Simulation summary

[DFT (PBE)] In2AlN3 (P3m1, No. 156), neutral F interstitial defect (F_i), cell size N_atoms = 36 (remark: doubtful: the moment doesn't fit the electron count, so bands are partly filled on this k-mesh): total spin magnetic moment of the cell = 0.750 μ_B, largest local magnetic moment (spin contribution) = 0.323 μ_B
[DFT (LDA)] (010)-oriented LaYSc2O6 surface (Cm, No. 8), 5.1 Å slab: surface energy = 1.51 J m⁻²
[DFT (r2SCAN)] Hf2Ta3NbC6 (P2/m, No. 10), Ta-site Mo (MoTa) (site 1 of 2), site fraction 1/6: lattice parameter a = 5.527 Å, unit-cell parameter b = 3.193 Å, length of lattice vector c = 7.803 Å, average bond length at the dopant site (6 nearest neighbors) = 2.266 Å, change in cell volume per atom = -0.524 %
[DFT (r2SCAN)] (110)-oriented AuPdZn2 surface (Fm-3m, No. 225), 8.8 Å slab: WF = 4.82 eV
[DFT (PBE)] BaPb2Zr2TiO9 (P3m1): formation energy = -2.70 eV atom⁻¹
[DFT (PBEsol)] ordered Cs0.5Rb0.5O (Imm2, No. 44): crystallographic density Dx = 4.396 g/cm3, mean nearest-neighbour distance = 2.176 Å, average distance from Cs to its 6 nearest neighbors = 2.921 Å, average distance from Rb to its 6 nearest neighbors = 2.879 Å
[DFT (r2SCAN)] KCoO2 (Cmme), neutral K interstitial, 32-atom cell (remark: doubtful): total spin magnetic moment of the cell = 0.032 μ_B, largest local magnetic moment (spin contribution) = 2.523 μ_B
[DFT (LDA)] W3SeS5, two-dimensional crystal: max. Γ phonon freq. (computed cell) = 433.2 cm⁻¹
[DFT (PBE)] PdSeS (P21/c, No. 14) (remark: doubtful: it includes the strain energy of another functional's geometry): formation energy = -0.21 eV atom⁻¹
[DFT (LDA)] HfZrSi2O8 (I-4m2): volume = 10.6 A^3/atom
[RPBE] (001)-oriented CrB-type CaSi surface, 5.8 Å slab (remark: doubtful: it includes the strain energy of another functional's geometry): surface energy = 0.77 J m⁻²
[DFT (r2SCAN)] ordered Si0.125Ge0.875 (R3, No. 146): volume = 20.7 A^3/atom
[DFT (PBEsol)] Ga2AlAsSb2 (P3m1, No. 156): volume = 26.8 A^3/atom
[DFT (PBE)] (010)-oriented WMn2B4 surface (Immm, No. 71), 7.7 Å slab: WF = 5.03 eV
[DFT (r2SCAN)] SnBiSbTe4 (R3m, No. 160), two-dimensional crystal, 2L (remark: doubtful): electron affinity χ = 4.36 eV
[MACE-MPA-0+D3(BJ) (machine-learned potential)] ordered InTe0.5Se0.5 (R3m, No. 160): C44 = 7.25 GPa, isotropic Poisson ratio (VRH) = 0.279
[PET-MAD-S 1.6 (machine-learned potential)] (001)-oriented ordered Ge0.5Si0.5O2 surface (P21, No. 4), 14.1 Å slab: surface energy = 1.70 J m⁻²
[optB88-vdW] SnPtSSe3 (P3m1, No. 156): electronic density of states near the Fermi level (within about 0.4 eV) = 0.192 states/eV per atom
[optB88-vdW] MnP-type NiSi (Pnma): electronic density of states near the Fermi level (within about 0.2 eV) = 0.255 states/eV per atom
[PBEsol+D3(BJ)] ordered In0.5Ga0.5Se (P3m1, No. 156), Ga-site Ge (GeGa) (site 4 of 4), Ge doping level: 25% (remark: doubtful): total spin magnetic moment of the cell = 0.078 μ_B, largest local magnetic moment (spin contribution) = 0.012 μ_B
[DFT (PBEsol)] (101)-oriented CdIn2Se4 surface (I-42m, No. 121), 5.3 Å slab: ionization potential (IP) = 5.88 eV
[PET-MAD-S 1.6 (machine-learned potential)] (100)-oriented CsKH2F4 surface (I422, No. 97), 5.9 Å slab (remark: doubtful: the cells may differ in a second way, such as a distortion that only some of them made, so their differences needn't come from the stated change): surface energy = 0.14 J m⁻²
[DFT (LDA)] Sb2SeTe2 (R-3m, No. 166), two-dimensional crystal, 3L (remark: doubtful): electron affinity χ = 4.43 eV
[DFT (PBE)] Ba2Se3S (P1): incompressibility = 31 GPa
[revTPSS] Pb2SeS, sheet: effective mass of electrons = 0.15 m_0
[optB88-vdW] (110)-oriented B1 LiCl surface, 10.7 Å slab: electron affinity χ = 1.50 eV
[DFT (LDA)] Co2PdNi2 (I4mm, No. 107): lattice parameter a = 2.508 Å, length of lattice vector c = 17.45 Å
[DFT (r2SCAN)] tetragonal HfO2, neutral O vacancy (VO), 24-atom cell, O-rich growth conditions: E_form = 6.73 eV
[GFN1-xTB (tight binding)] SnSi5Ge6 (Pm): volume = 23.8 A^3/atom
[MACE-MPA-0 (machine-learned potential)] PdCoOSe (R3m, No. 160) (remark: doubtful: it relaxed to a cell whose proportions differ from the given one's by over 8%): Hill shear modulus = 12.64 GPa, VRH Young's modulus = 36.15 GPa, C11 = 79.02 GPa, C12 = 74.62 GPa, C13 = 73.81 GPa, C33 = 244.0 GPa
[DFT (LDA)] Mo3S4Te2, neutral S vacancy (VS) (site 3 of 4) in a sheet, cell size N_atoms = 27 (remark: doubtful): electron affinity χ = 4.06 eV
[r2SCAN+SOC] IrCuAl4 (R-3m, No. 166), neutral Cu vacancy (VCu), 24-atom supercell, elemental reference states (remark: doubtful: it includes the strain energy of another functional's geometry): E_form = 1.46 eV